| Formula | Space group | Case | Functional | Unit-cell parameter a [angstrom] | Lattice parameter c [angstrom] | ⟨d⟩ from the doped site to its 4 NNs [angstrom] | Volumetric strain based on volume per atom [%] |
|---|---|---|---|---|---|---|---|
| ordered Sn0.5Ge0.5S2 | I4_1/a | Al dopant on a Ge site, 1 of 10 replaced | PBE+D3(BJ) | 5.119 | 21.84 | 2.264 | 0.152 |